crystal & space group & method & atomic volume [A^3/atom] \\
\hline
ZrTiPdIn intermetallic & P4mm & r²SCAN & 18.7 \\
VFeCu & Cmcm & r²SCAN & 12.3 \\
Mo₈Cr intermetallic & I4/mmm & r²SCAN & 15.3 \\
zirconium niobium silicide Zr₂NbSi₂ & P4/mbm & r²SCAN & 17.8 \\
potassium lithium cadmium oxide KLiCd₃O₄ & Cm & r²SCAN & 15.0 \\
RbCuMnBr6 & C2 & r2SCAN+U+rVV10 & 32.4 \\
VW₆Mo₅ intermetallic & Immm & r²SCAN & 15.6 \\
thallium lead neptunium oxide TlPb₂NpO₈ & Cmmm & r²SCAN & 14.7 \\
SnGeO3 & R-3 & r²SCAN & 16.7 \\
rubidium yttrium uranium sulfide Rb₂YUS₄ & P2/m & r2SCAN+rVV10 & 27.8 \\
C₈H₂₀Cl₄MoO₂ & P2₁/c & r2SCAN+rVV10 & 10.0 \\
Y₆Ru₂Bi intermetallic & Immm & r²SCAN & 26.8 \\
SrRh₂GeSi & P4/nmm & r²SCAN & 18.1 \\
Sc4RhAgAu2 & R-3m & r²SCAN & 18.8 \\
ZnGe₂P & Pmm2 & r²SCAN & 21.0 \\
GdPdAl intermetallic & Pnma & r²SCAN & 20.2 \\